Computed values

* Ru2VGa (P4/mmm): r2SCAN meta-GGA absolute value of eQV_zz/h at the vanadium nucleus 2.52 MHz, highest-frequency V NQR line 0.539 MHz, electric field gradient V$_{zz}$ at Ga -2.71 ×10²¹ V/m², EFG asymmetry (Ga) 0.00, absolute value of eQV_zz/h at the gallium nucleus 11.2 MHz, highest-frequency Ga NQR line 5.61 MHz
* Pd2CuAl (P4/mmm): r2SCAN meta-GGA absolute value of eQV_zz/h at the copper nucleus 17.0 MHz, highest-frequency Cu NQR line 8.48 MHz, electric field gradient V$_{zz}$ at Al -0.30 ×10²¹ V/m², EFG asymmetry (Al) 0.00, absolute value of eQV_zz/h at the aluminum nucleus 1.07 MHz, highest-frequency Al NQR line 0.320 MHz
* V$_2$CrB$_2$ (P4/mbm): r2SCAN meta-GGA absolute value of eQV_zz/h at the chromium nucleus 5.17 MHz, highest-frequency Cr NQR line 2.59 MHz, electric field gradient V$_{zz}$ at B 0.18 ×10²¹ V/m², EFG asymmetry (B) 0.69, absolute value of eQV_zz/h at the boron nucleus 0.178 MHz, highest-frequency B NQR line 0.096 MHz
* Ba2HoTaO6 (I4/m): r2SCAN meta-GGA absolute value of eQV_zz/h at the tantalum nucleus 14.8 MHz, highest-frequency Ta NQR line 3.18 MHz
* Ti2CuB2 (Cmmm): r2SCAN meta-GGA absolute value of eQV_zz/h at the copper nucleus 16.6 MHz, highest-frequency Cu NQR line 9.04 MHz, electric field gradient V$_{zz}$ at B 0.37 ×10²¹ V/m², EFG asymmetry (B) 0.35, absolute value of eQV_zz/h at the boron nucleus 0.363 MHz, highest-frequency B NQR line 0.185 MHz
* CsMgMnCl$_6$ (C2): r2SCAN+U+rVV10 absolute value of eQV_zz/h at the magnesium nucleus 3.25 MHz, highest-frequency Mg NQR line 0.866 MHz, electric field gradient V$_{zz}$ at Mn -3.86 ×10²¹ V/m², EFG asymmetry (Mn) 0.02, absolute value of eQV_zz/h at the manganese nucleus 30.8 MHz, highest-frequency Mn NQR line 9.25 MHz
* Bi$_2$NiPdO$_6$ (P2$_1$/c): r2SCAN+U absolute value of eQV_zz/h at the nickel nucleus 5.13 MHz, highest-frequency Ni NQR line 2.83 MHz
* Hf$_6$ZnSb$_2$ (P$\bar{6}$2m): r2SCAN meta-GGA absolute value of eQV_zz/h at the antimony nucleus 30.2 MHz, highest-frequency Sb NQR line 9.05 MHz
* Ra$_2$TaMoO$_6$ (Fm$\bar{3}$m): r2SCAN+U absolute value of eQV_zz/h at the oxygen nucleus 2.56 MHz, highest-frequency O NQR line 0.767 MHz
* CsBe$_2$MoF$_8$ (R$\bar{3}$): r2SCAN+U absolute value of eQV_zz/h at the beryllium nucleus 0.514 MHz, highest-frequency Be NQR line 0.257 MHz, electric field gradient V$_{zz}$ at Mo -1.02 ×10²¹ V/m², EFG asymmetry (Mo) 0.00, absolute value of eQV_zz/h at the molybdenum nucleus 0.545 MHz, highest-frequency Mo NQR line 0.163 MHz
* CaCuGeO4·H2O (P2_1/c): r2SCAN+U absolute value of eQV_zz/h at the germanium nucleus 21.8 MHz, highest-frequency Ge NQR line 3.49 MHz
* Ce$_3$MnGaS$_7$ (P6$_3$): r2SCAN meta-GGA absolute value of eQV_zz/h at the gallium nucleus 3.22 MHz, highest-frequency Ga NQR line 1.61 MHz